First-principles data

Formula, System, Functional, Result
isolated system of one neutral nickel atom and one neutral copper atom, "lowest electronic state found, spin-unrestricted", scalar-relativistic r²SCAN, expectation value of the S² operator with the atoms 0.6 Å apart 0.76; expectation value of the S² operator with the atoms 0.7 Å apart 0.76; expectation value of the S² operator with the atoms 0.8 Å apart 8.75; expectation value of the S² operator with the atoms 0.9 Å apart 3.79; expectation value of the S² operator with the atoms 1 Å apart 1.04; expectation value of the S² operator with the atoms 1.1 Å apart 0.77
Ni-rich 1/2[1 -1 1](1 1 1) APB in CsCl-type NiAl, -, r2SCAN, site-to-nucleus distance of the largest interstitial site 1.63 Å